{"compound": "ScIr3B4", "space_group": "P63/m", "system": "r2SCAN structure", "method": "LAK", "ballistic-limit conductance per cross-sectional area, current crossing the (0001) plane [×10¹⁵ S/m²]": 0.152, "ballistic-limit conductance per cross-sectional area, current crossing the (101̄0) plane [×10¹⁵ S/m²]": 0.124, "ballistic-limit conductance per cross-sectional area, current crossing the (112̄0) plane [×10¹⁵ S/m²]": 0.124, "ballistic-limit conductance per cross-sectional area, current crossing the (101̄1) plane [×10¹⁵ S/m²]": 0.144}
{"compound": "orthorhombic Sr₃Al₂Si₂", "space_group": "Immm, orthorhombic", "system": "crystal structure from r²SCAN, cell edges a, b, c in order of increasing length", "method": "LAK", "ballistic-limit conductance per cross-sectional area, current crossing the (001) plane [×10¹⁵ S/m²]": 0.0404, "ballistic-limit conductance per cross-sectional area, current crossing the (100) plane [×10¹⁵ S/m²]": 0.230, "ballistic-limit conductance per cross-sectional area, current crossing the (010) plane [×10¹⁵ S/m²]": 0.182, "ballistic-limit conductance per cross-sectional area, current crossing the (110) plane [×10¹⁵ S/m²]": 0.222, "ballistic-limit conductance per cross-sectional area, current crossing the (101) plane [×10¹⁵ S/m²]": 0.224, "ballistic-limit conductance per cross-sectional area, current crossing the (011) plane [×10¹⁵ S/m²]": 0.177}
{"compound": "YMgZn", "space_group": "P-62m", "system": "r2SCAN structure", "method": "r2SCAN with spin–orbit coupling", "ballistic-limit conductance per cross-sectional area, current crossing the (0001) plane [×10¹⁵ S/m²]": 0.624, "ballistic-limit conductance per cross-sectional area, current crossing the (101̄0) plane [×10¹⁵ S/m²]": 0.314, "ballistic-limit conductance per cross-sectional area, current crossing the (112̄0) plane [×10¹⁵ S/m²]": 0.316, "ballistic-limit conductance per cross-sectional area, current crossing the (101̄1) plane [×10¹⁵ S/m²]": 0.580}
{"compound": "C15 LaNi2", "space_group": "Fd-3m", "system": "r2SCAN structure", "method": "GGA-PBEsol", "ballistic-limit conductance per cross-sectional area, current crossing the (001) plane [×10¹⁵ S/m²]": 0.422, "ballistic-limit conductance per cross-sectional area, current crossing the (110) plane [×10¹⁵ S/m²]": 0.475, "ballistic-limit conductance per cross-sectional area, current crossing the (111) plane [×10¹⁵ S/m²]": 0.494}
{"compound": "delta-Ni2Al3", "space_group": "P-3m1", "method": "LAK", "remark": "not checked against measurements", "ballistic-limit conductance per cross-sectional area, current crossing the (0001) plane [×10¹⁵ S/m²]": 0.402, "ballistic-limit conductance per cross-sectional area, current crossing the (101̄0) plane [×10¹⁵ S/m²]": 0.554, "ballistic-limit conductance per cross-sectional area, current crossing the (112̄0) plane [×10¹⁵ S/m²]": 0.549, "ballistic-limit conductance per cross-sectional area, current crossing the (101̄1) plane [×10¹⁵ S/m²]": 0.521, "average Sharvin conductance per unit area over all plane orientations [×10¹⁵ S/m²]": 0.511}
{"compound": "SrMgPt", "space_group": "Pnma", "system": "r2SCAN structure, axes b < a < c", "method": "r²SCAN", "ballistic-limit conductance per cross-sectional area, current crossing the (001) plane [×10¹⁵ S/m²]": 0.297, "ballistic-limit conductance per cross-sectional area, current crossing the (100) plane [×10¹⁵ S/m²]": 0.286, "ballistic-limit conductance per cross-sectional area, current crossing the (010) plane [×10¹⁵ S/m²]": 0.340, "ballistic-limit conductance per cross-sectional area, current crossing the (110) plane [×10¹⁵ S/m²]": 0.355, "ballistic-limit conductance per cross-sectional area, current crossing the (101) plane [×10¹⁵ S/m²]": 0.287, "ballistic-limit conductance per cross-sectional area, current crossing the (011) plane [×10¹⁵ S/m²]": 0.343}
{"compound": "C11b MoSi₂", "method": "TASK", "remark": "not checked against measurements", "ballistic-limit conductance per cross-sectional area, current crossing the (001) plane [×10¹⁵ S/m²]": 0.114, "ballistic-limit conductance per cross-sectional area, current crossing the (100) plane [×10¹⁵ S/m²]": 0.106, "ballistic-limit conductance per cross-sectional area, current crossing the (110) plane [×10¹⁵ S/m²]": 0.111, "ballistic-limit conductance per cross-sectional area, current crossing the (101) plane [×10¹⁵ S/m²]": 0.122, "ballistic-limit conductance per cross-sectional area, current crossing the (111) plane [×10¹⁵ S/m²]": 0.118, "average Sharvin conductance per unit area over all plane orientations [×10¹⁵ S/m²]": 0.123}
{"compound": "orthorhombic V₂Al₅Ge₅", "space_group": "Cmcm, orthorhombic", "system": "r2SCAN cell and atomic positions, with b > c > a", "method": "r2SCAN with spin–orbit coupling", "ballistic-limit conductance per cross-sectional area, current crossing the (001) plane [×10¹⁵ S/m²]": 0.284, "ballistic-limit conductance per cross-sectional area, current crossing the (100) plane [×10¹⁵ S/m²]": 0.196, "ballistic-limit conductance per cross-sectional area, current crossing the (010) plane [×10¹⁵ S/m²]": 0.248, "ballistic-limit conductance per cross-sectional area, current crossing the (110) plane [×10¹⁵ S/m²]": 0.212, "ballistic-limit conductance per cross-sectional area, current crossing the (101) plane [×10¹⁵ S/m²]": 0.222, "ballistic-limit conductance per cross-sectional area, current crossing the (011) plane [×10¹⁵ S/m²]": 0.274}
{"compound": "cubic perovskite CaNiH₃", "system": "r2SCAN-optimized geometry", "method": "LAK", "ballistic-limit conductance per cross-sectional area, current crossing the (001) plane [×10¹⁵ S/m²]": 0.448, "ballistic-limit conductance per cross-sectional area, current crossing the (110) plane [×10¹⁵ S/m²]": 0.559, "ballistic-limit conductance per cross-sectional area, current crossing the (111) plane [×10¹⁵ S/m²]": 0.611}
{"compound": "hexagonal MgAu₂Ga", "space_group": "P6₃/mmc, hexagonal", "system": "r2SCAN-optimized geometry", "method": "GGA-PBEsol", "ballistic-limit conductance per cross-sectional area, current crossing the (0001) plane [×10¹⁵ S/m²]": 0.355, "ballistic-limit conductance per cross-sectional area, current crossing the (101̄0) plane [×10¹⁵ S/m²]": 0.618, "ballistic-limit conductance per cross-sectional area, current crossing the (112̄0) plane [×10¹⁵ S/m²]": 0.591, "ballistic-limit conductance per cross-sectional area, current crossing the (101̄1) plane [×10¹⁵ S/m²]": 0.589}
{"compound": "half-Heusler MgPdSb", "space_group": "F4̄3m, cubic", "method": "RPBE", "remark": "not checked against measurements", "ballistic-limit conductance per cross-sectional area, current crossing the (001) plane [×10¹⁵ S/m²]": 0.628, "ballistic-limit conductance per cross-sectional area, current crossing the (110) plane [×10¹⁵ S/m²]": 0.615, "ballistic-limit conductance per cross-sectional area, current crossing the (111) plane [×10¹⁵ S/m²]": 0.643, "average Sharvin conductance per unit area over all plane orientations [×10¹⁵ S/m²]": 0.629}
{"compound": "B2 LaMg", "system": "r2SCAN-optimized geometry", "method": "r²SCAN", "ballistic-limit conductance per cross-sectional area, current crossing the (001) plane [×10¹⁵ S/m²]": 0.411, "ballistic-limit conductance per cross-sectional area, current crossing the (110) plane [×10¹⁵ S/m²]": 0.475, "ballistic-limit conductance per cross-sectional area, current crossing the (111) plane [×10¹⁵ S/m²]": 0.496}
{"compound": "cubic Au₃Cd", "space_group": "Pm3̄m, cubic", "method": "LAK", "remark": "not checked against measurements", "ballistic-limit conductance per cross-sectional area, current crossing the (001) plane [×10¹⁵ S/m²]": 0.851, "ballistic-limit conductance per cross-sectional area, current crossing the (110) plane [×10¹⁵ S/m²]": 0.891, "ballistic-limit conductance per cross-sectional area, current crossing the (111) plane [×10¹⁵ S/m²]": 0.867, "average Sharvin conductance per unit area over all plane orientations [×10¹⁵ S/m²]": 0.867}
{"compound": "orthorhombic LaCuGe₂", "space_group": "Cmcm, orthorhombic", "system": "at the r2SCAN equilibrium geometry, lattice constants ordered c < a < b", "method": "r2SCAN with spin–orbit coupling", "ballistic-limit conductance per cross-sectional area, current crossing the (001) plane [×10¹⁵ S/m²]": 0.317, "ballistic-limit conductance per cross-sectional area, current crossing the (100) plane [×10¹⁵ S/m²]": 0.339, "ballistic-limit conductance per cross-sectional area, current crossing the (010) plane [×10¹⁵ S/m²]": 0.198, "ballistic-limit conductance per cross-sectional area, current crossing the (110) plane [×10¹⁵ S/m²]": 0.336, "ballistic-limit conductance per cross-sectional area, current crossing the (101) plane [×10¹⁵ S/m²]": 0.305, "ballistic-limit conductance per cross-sectional area, current crossing the (011) plane [×10¹⁵ S/m²]": 0.315}
{"compound": "tetragonal Hf₂Pd", "space_group": "I4/mmm, tetragonal", "system": "r2SCAN-optimized geometry", "method": "LAK", "ballistic-limit conductance per cross-sectional area, current crossing the (001) plane [×10¹⁵ S/m²]": 0.569, "ballistic-limit conductance per cross-sectional area, current crossing the (100) plane [×10¹⁵ S/m²]": 0.632, "ballistic-limit conductance per cross-sectional area, current crossing the (110) plane [×10¹⁵ S/m²]": 0.618, "ballistic-limit conductance per cross-sectional area, current crossing the (101) plane [×10¹⁵ S/m²]": 0.628, "ballistic-limit conductance per cross-sectional area, current crossing the (111) plane [×10¹⁵ S/m²]": 0.620}
{"compound": "orthorhombic Ca₂MgPt₂", "space_group": "Immm, orthorhombic", "method": "r²SCAN", "remark": "not checked against measurements", "ballistic-limit conductance per cross-sectional area, current crossing the (111) plane [×10¹⁵ S/m²]": 0.541, "average Sharvin conductance per unit area over all plane orientations [×10¹⁵ S/m²]": 0.509}